Q: What does DFT (r2SCAN) give for MgNbB₄ [P6/mmm]?
A: The magnetization M is 0.00 μ_B/atom.

Task: estimate the hybrid DFT (HSE06) result for Li₃Zr₃TiNi₄In₃Pb [Cm].
Answer: magnetization M 0.00 μ_B/atom

Q: What does PBE0 give for CaSi4(CN2)3N4 [P2]?
A: The magnetization M is 0.00 μ_B/atom.

Task: estimate the DFT (r2SCAN) result for HgZnGa₄O₈ [F-43m].
Answer: magnetization M 0.00 μ_B/atom